First-principles data

Crystal	Case	Functional	Remark	Result
elementary step Mo((CH$_3$)$_3$CN)2Cl$_2$* → Mo((CH$_3$)$_3$CN)Cl$_2$* + (CH$_3$)$_3$CN* on an O-precovered (11.4 nm⁻²) Mo(110) slab	surface cell area 1.75 nm²	harmonic transition-state theory on r2SCAN+rVV10//rev-vdW-DF2	the same calculation in rev-vdW-DF2 missed its lab check on clean surfaces' barriers; the layer has a lower arrangement that the search missed; the layer rearranges into a higher form than its reference, and a lower one may exist; may be too fast, as any rise to the separated fragments isn't counted	log10 of the probability of reaction per impinging gas molecule at 300 °C, provided the layer does not block it 0.0
the reaction SiH2I2* → SiHI2* + H* on Si-terminated NiSi2(111) precovered with 7.8 CO per nm²	1.15 nm² cell	harmonic transition-state theory on r2SCAN+rVV10//rev-vdW-DF2	the same calculation in rev-vdW-DF2 missed its lab check on clean surfaces' barriers; the layer has a lower arrangement that the search missed; the surface itself rearranges; counts from the reactant's rearranged layer; the top may be too high, as its layer is in a higher form than the reactant's; the layer is metastable	log10 of the probability of reaction per impinging gas molecule at 300 °C, provided the layer does not block it -9.0
the reaction HCl* → Cl* + H* on Rh(211) precovered with 5.6 Cl per nm²	1.07 nm² cell	harmonic transition-state theory on r2SCAN+rVV10//rev-vdW-DF2	the same calculation in rev-vdW-DF2 missed its lab check on clean surfaces' barriers; any barrier to entering the layer is left out; the slab's lower magnetic state isn't used	log10 of the probability of reaction per impinging gas molecule at 300 °C, provided the layer does not block it 0.0
Ru(dmbd)(CO)$_3$* → Ru(CO)$_3$* + dmbd* on Ru(10$\bar{1}$5) + 5.9 NH/nm²	1.69 nm² cell, dmbd: 2,3-dimethylbutadiene	harmonic transition-state theory on rev-vdW-DF2	this method missed its lab check on clean surfaces' barriers; the layer rearranges into a higher form than its reference, and a lower one may exist; the search may have missed a lower arrangement of the layer; may be too fast, as any rise to the separated fragments isn't counted	log10 of the probability of reaction per impinging gas molecule at 300 °C, provided the layer does not block it 0.0
surface reaction SiH$_3$CH$_3$* → CH$_3$* + SiH$_3$* over Si-terminated tetragonal MoSi$_2$(112) pre-covered by 16.9 F atoms per square nanometre	surface cell area 1.24 nm²	harmonic transition-state theory on r2SCAN+rVV10//rev-vdW-DF2	the same calculation in rev-vdW-DF2 missed its lab check on clean surfaces' barriers; the layer has a lower arrangement that the search missed; the surface itself rearranges; the layer rearranges into a higher form than its reference, and a lower one may exist; may include a further rebuilding of the surface	log10 of the probability of reaction per impinging gas molecule at 300 °C, provided the layer does not block it -33.7
reaction Ru(Me-amd)2(CO)2* → Ru(Me-amd)2(CO)* + CO* on Al-terminated RuAl(100) precovered with 22.3 Ru per nm²	1.61 nm² cell, Me-amd: N,N'-dimethylacetamidinate	harmonic transition-state theory on rev-vdW-DF2	this method missed its lab check on clean surfaces' barriers; the program warned about an electronic state; the search may have missed a lower arrangement of the layer; may be too fast, as any rise to the separated fragments isn't counted	log10 of the fraction of gas-phase collisions with the surface that lead to reaction at 300 °C 0.0
the reaction Si3H8* → SiH3SiHSiH3* + H* on Si-terminated Mo3Si(110) precovered with 3.0 CO per nm²	1.35 nm² cell	harmonic transition-state theory on r2SCAN+rVV10//rev-vdW-DF2	the same calculation in rev-vdW-DF2 missed its lab check on clean surfaces' barriers	log10 of the probability of reaction per impinging gas molecule at 300 °C, provided the layer does not block it 0.0
the reaction AlI3* → AlI2* + I* on Al/Ir-terminated IrAl(110) precovered with 2.9 PF3 per nm²	1.02 nm² cell	harmonic transition-state theory on rev-vdW-DF2	this method missed its lab check on clean surfaces' barriers; the saddle has no imaginary mode on a rigid slab; the layer rearranges into a higher form than its reference, and a lower one may exist; may be too fast, as any rise to the separated fragments isn't counted	log10 of the probability of reaction per impinging gas molecule at 300 °C, provided the layer does not block it 0.0